crystal & symmetry & case & theory & result \\
\hline
Mn2RuPtSb2 & Pmn2_1 & - & DFT-PBEsol & electronic DOS in a window of about ±0.4 eV centered on the Fermi energy 0.679 states/eV per atom; spin polarization P close to the Fermi level -4.35 %; largest on-site spin moment 3.264 Bohr magnetons \\
HfVN2 & P4/mmm & spins alternating (110) planes & DFT-PBEsol & electronic DOS in a window of about ±0.4 eV centered on the Fermi energy 0.663 states/eV per atom; total energy referenced to the ferromagnetically initialised calculation -22.27 meV per V atom \\